Calculated properties

With HSEsol+SOC, we obtain for TaV3CN (Cm) (remark: doubtful: the cells may differ in a second way, such as a distortion that only some of them made, so their differences needn't come from the stated change) a DOS near E_F (about ±0.2 eV) of 0.443 states/eV per atom.